Compound; Space group; Case; Method; Remark; Result
MgZnO2; Pmc21; interstitial H, an ordered alloy; DD-RSH-CAM; -; "distance from the H atom to its nearest neighbour, O (charge +1) 0.94 Å; distance from the H atom to its nearest neighbour, Zn (charge -1) 1.79 Å"
ferroelectric orthorhombic hafnium oxide; -; N_O–Ta_Hf pair, defect charge +1, S = 1/2, O position (3 × Hf, d_avg = 2.10 Å), ~C1 point symmetry; PBEsol on HSE06 geometries; the electron may be partly the host's own; "net spin on all the Hf atoms 0.00 electrons; net spin on all the N atoms 0.73 electrons; net spin on all the O atoms 0.28 electrons; net spin on all the Ta atoms -0.01 electrons"
amorphous indium-gallium oxide (1:2 In:Ga); -; "O atom (bonded to 3 Ga; 3.83 Å from the defect) at interstitial H (charge +1; as a hydroxyl; nearest metals Ga at 2.3 Å, Ga at 2.4 Å, In at 2.5 Å, Ga at 3.0 Å and In at 3.0 Å)"; LAK on r2SCAN geometries; "such values missed their lab check; a learned potential made the glass"; quadrupole coupling C_Q of ¹⁷O 5.84 MHz
the gas-phase abstraction Al(CH3CH(CH3)O)(CH3)2 + NH2 → Al(CH3CH(CH2)O)(CH3)2 + NH3; -; -; transition-state theory with Eckart tunneling on PBE0-D3(BJ)//ωB97X-D3(BJ); overstated, as the saddle lies below the reactants; "log10 of the rate constant in cm³ molecule⁻¹ s⁻¹ (100 °C, high-pressure limit) -9.2; log10 of the rate constant in cm³ molecule⁻¹ s⁻¹ (200 °C, high-pressure limit) -9.2; log10 of the rate constant in cm³ molecule⁻¹ s⁻¹ (300 °C, high-pressure limit) -9.4; log10 of the rate constant in cm³ molecule⁻¹ s⁻¹ (400 °C, high-pressure limit) -9.8"
surface reaction Si2H6(ads) + F(ads) → SiH3SiH2(ads) + HF(ads) on Ir(211) bearing 12.8 preadsorbed F per nm²; -; lateral cell area: 1.09 nm²; harmonic transition-state theory on rev-vdW-DF2; "this method missed its lab check on clean surfaces' barriers; the layer rearranges into a higher form than its reference, and a lower one may exist; an adsorbed state may be short-lived; an adsorbate has partly split; an earlier saddle may be higher"; log10 of the backward rate constant in s⁻¹ (300 °C, per site at unit coverages) -0.9
am-Ga2O3; -; "O atom (bonded to 3 Ga; 3.17 Å from the defect) at an O vacancy holding one H (charge -1; as H on metal; the missing O was bonded to 3 Ga; nearest metals Ga at 1.6 Å, Ga at 1.9 Å, Ga at 2.1 Å, Ga at 3.2 Å and Ga at 3.4 Å)"; r2SCAN; "not checked against measurements; a learned potential made the glass; metals trap two of the electrons; without the cell's charged background, about 0.2 eV higher per unit of positive charge; with the core hole its sign may differ"; "initial-state O 1s binding-energy shift (relative to its element's mean in the defect-free film) -0.70 eV; initial-state O 1s binding-energy shift (relative to the same atom without the defect) -0.32 eV"
silicon; Fd-3m; N interstitial at the vacancy-type Frank partial, Burgers vector 1/3⟨111⟩, line along ⟨110⟩, fault plane (111), core structure: 5/7 ring, with every atom fourfold, one defect per 15.4 Å of line; HSE06 on r2SCAN geometries; not checked against measurements; "most stable charge state (at the core, Fermi level at mid-gap) 0.00 e; most stable charge state (in the bulk, Fermi level at mid-gap) 0.00 e; transition level above the bulk valence band (+1/0, at the core) 0.40 eV; transition level above the bulk valence band (0/-1, at the core) 0.81 eV; transition level above the bulk valence band (+1/0, in the bulk) 0.52 eV; transition level above the bulk valence band (0/-1, in the bulk) 0.87 eV"
amorphous In-Ga oxide (In:Ga = 1:5); -; "Ga atom (bonded to 4 O; 2.66 Å from the defect) at an O vacancy holding two H (charge +2; as one H on metal and a hydroxyl; the missing O was bonded to 1 In and 2 Ga; nearest metals Ga at 1.8 Å, Ga at 1.9 Å, In at 2.3 Å, Ga at 3.1 Å and Ga at 3.3 Å)"; LAK on r2SCAN geometries; "such values missed their lab check; a learned potential made the glass; the sign means little, as η is near 1"; quadrupole coupling C_Q of ⁷¹Ga 12.3 MHz
amorphous Ga-Zn oxide (Ga:Zn = 1:2); -; "Zn atom (bonded to 4 O; 3.82 Å from the defect) at an O vacancy (charge 0; the missing O was bonded to 3 Ga and 1 Zn; nearest metals Ga at 1.6 Å, Ga at 1.7 Å, Ga at 2.1 Å, Zn at 2.4 Å and Ga at 3.1 Å)"; HSE06 on r2SCAN geometries; "such values missed their lab check; a learned potential made the glass; the sign means little, as η is near 1"; quadrupole coupling C_Q of ⁶⁷Zn -26.4 MHz
reactant complex of the gas-phase ligand exchange MoCp(CO)2(NO) + Al(CH3)3 → Mo(CH3)(CO)2(NO) + Al(CH3)2Cp; -; multiplicity: singlet; PBE0-D3(BJ)//ωB97X-D3(BJ); not checked against measurements; enthalpy at 298 K relative to the separated reactants -44.8 kJ/mol
amorphous gallium-zinc oxide (1:5 Ga:Zn); -; "O atom (neighbours Ga at 1.83 Å (which has 3 O), Zn at 1.99 Å (4 O), Zn at 2.20 Å (5 O), Zn at 2.21 Å (5 O); 2.95 Å from the defect) at an O vacancy with one H 3.4 Å away (charge 0; as H on metal; the missing O was bonded to 1 Ga and 3 Zn; the metals nearest to the vacant site are Ga at 1.6 Å, Zn at 1.9 Å, Zn at 2.4 Å, Zn at 2.5 Å and Zn at 3.3 Å)"; HSE06 on r2SCAN geometries; "not checked against measurements; a learned potential made the glass; the structure isn't a minimum in HSE06; this form is never the stable one in HSE06"; "isotropic ¹⁷O hyperfine coupling -39.1 MHz; principal ¹⁷O hyperfine value (smallest in size) -25.5 MHz; principal ¹⁷O hyperfine value (middle in size) -26.0 MHz; principal ¹⁷O hyperfine value (largest in size) -65.7 MHz"
amorphous mixed oxide of indium, gallium and zinc in the atomic proportions 2:1:3; -; "O atom (bonded to 2 Ga and 2 Zn; 2.49 Å from the defect) at an O vacancy holding one H (charge +1; as H on metal; the missing O was bonded to 1 In, 1 Ga and 2 Zn; nearest metals Zn at 1.8 Å, Zn at 1.9 Å, In at 2.2 Å, Ga at 2.3 Å and Zn at 3.4 Å)"; r2SCAN; "not checked against measurements; a learned potential made the glass; without the cell's charged background, about 0.2 eV higher per unit of positive charge; with the core hole its sign may differ"; "initial-state O 1s binding-energy shift (relative to its element's mean in the defect-free film) 0.92 eV; initial-state O 1s binding-energy shift (relative to the same atom without the defect) 0.67 eV"